Calculated properties

When gaseous LaH(OMe)2 (name: hydridodimethoxolanthanum) is calculated with G0W0@ωB97X-D3(BJ)//ωB97X-D3(BJ) (remark: not checked against measurements), the vertical ionization energy from occupied level 7 (counted from the HOMO, degenerate levels as one) is 20.9 eV, the vertical ionization energy from occupied level 8 (counted from the HOMO, degenerate levels as one) is 21.2 eV, the vertical ionization energy from occupied level 9 (counted from the HOMO, degenerate levels as one) is 25.1 eV, the vertical ionization energy from occupied level 10 (counted from the HOMO, degenerate levels as one) is 25.2 eV, the vertical ionization energy from occupied level 11 (counted from the HOMO, degenerate levels as one) is 25.6 eV and the vertical ionization energy from occupied level 12 (counted from the HOMO, degenerate levels as one) is 29.8 eV.
We ran G0W0@ωB97X-D3(BJ)//ωB97X-D3(BJ) on gaseous Ir(C5Me5) (name: (pentamethylcyclopentadienyl)iridium) (remark: not checked against measurements; a ground state's spin is unsure) and found that its vertical ionization energy from occupied level 7 (counted from the HOMO, degenerate levels as one) is 8.1 eV, its vertical ionization energy from occupied level 8 (counted from the HOMO, degenerate levels as one) is 9.0 eV, its vertical ionization energy from occupied level 9 (counted from the HOMO, degenerate levels as one) is 9.6 eV, its vertical ionization energy from occupied level 10 (counted from the HOMO, degenerate levels as one) is 9.8 eV, its vertical ionization energy from occupied level 11 (counted from the HOMO, degenerate levels as one) is 11.8 eV and its vertical ionization energy from occupied level 12 (counted from the HOMO, degenerate levels as one) is 11.8 eV.
When gaseous GeF(OH)2 (name: fluorodihydroxogermanium) is calculated with G0W0@ωB97X-D3(BJ)//ωB97X-D3(BJ) (remark: not checked against measurements), the vertical ionization energy from occupied level 7 (counted from the HOMO, degenerate levels as one) is 14.5 eV, the vertical ionization energy from occupied level 8 (counted from the HOMO, degenerate levels as one) is 15.0 eV, the vertical ionization energy from occupied level 9 (counted from the HOMO, degenerate levels as one) is 15.2 eV, the vertical ionization energy from occupied level 10 (counted from the HOMO, degenerate levels as one) is 16.8 eV, the vertical ionization energy from occupied level 11 (counted from the HOMO, degenerate levels as one) is 16.9 eV and the vertical ionization energy from occupied level 12 (counted from the HOMO, degenerate levels as one) is 17.2 eV.
We ran G0W0@ωB97X-D3(BJ)//ωB97X-D3(BJ) on gaseous ScCl2 (name: scandium dichloride) (remark: not checked against measurements) and found that its vertical ionization energy from occupied level 7 (counted from the HOMO, degenerate levels as one) is 39.3 eV.
We ran G0W0@ωB97X-D3(BJ)//ωB97X-D3(BJ) on gaseous Ru(PF3)5 (name: pentakis(trifluorophosphine)ruthenium) (remark: not checked against measurements) and found that its vertical ionization energy from occupied level 7 (counted from the HOMO, degenerate levels as one) is 15.9 eV, its vertical ionization energy from occupied level 8 (counted from the HOMO, degenerate levels as one) is 16.4 eV, its vertical ionization energy from occupied level 9 (counted from the HOMO, degenerate levels as one) is 16.9 eV, its vertical ionization energy from occupied level 10 (counted from the HOMO, degenerate levels as one) is 17.5 eV, its vertical ionization energy from occupied level 11 (counted from the HOMO, degenerate levels as one) is 18.1 eV and its vertical ionization energy from occupied level 12 (counted from the HOMO, degenerate levels as one) is 18.7 eV.
When gaseous B(SiMe3)Cl2 (name: dichloro(trimethylsilyl)borane) is calculated with G0W0@ωB97X-D3(BJ)//ωB97X-D3(BJ), the vertical ionization energy from occupied level 7 (counted from the HOMO, degenerate levels as one) is 14.0 eV, the vertical ionization energy from occupied level 8 (counted from the HOMO, degenerate levels as one) is 14.5 eV, the vertical ionization energy from occupied level 9 (counted from the HOMO, degenerate levels as one) is 14.7 eV, the vertical ionization energy from occupied level 10 (counted from the HOMO, degenerate levels as one) is 14.8 eV, the vertical ionization energy from occupied level 11 (counted from the HOMO, degenerate levels as one) is 15.8 eV and the vertical ionization energy from occupied level 12 (counted from the HOMO, degenerate levels as one) is 17.4 eV.
When gaseous Ru(allyl)Br(CO) (name: (allyl)bromo(carbonyl)ruthenium) is calculated with G0W0@ωB97X-D3(BJ)//ωB97X-D3(BJ) (remark: not checked against measurements), the vertical ionization energy from occupied level 7 (counted from the HOMO, degenerate levels as one) is 12.5 eV, the vertical ionization energy from occupied level 8 (counted from the HOMO, degenerate levels as one) is 14.3 eV, the vertical ionization energy from occupied level 9 (counted from the HOMO, degenerate levels as one) is 14.6 eV, the vertical ionization energy from occupied level 10 (counted from the HOMO, degenerate levels as one) is 15.6 eV, the vertical ionization energy from occupied level 11 (counted from the HOMO, degenerate levels as one) is 15.7 eV and the vertical ionization energy from occupied level 12 (counted from the HOMO, degenerate levels as one) is 15.8 eV.
When gaseous BMe3(OH2) (name: aquatrimethylboron) is calculated with G0W0@ωB97X-D3(BJ)//ωB97X-D3(BJ), the vertical ionization energy from occupied level 7 (counted from the HOMO, degenerate levels as one) is 15.2 eV, the vertical ionization energy from occupied level 8 (counted from the HOMO, degenerate levels as one) is 16.8 eV and the vertical ionization energy from occupied level 9 (counted from the HOMO, degenerate levels as one) is 20.0 eV.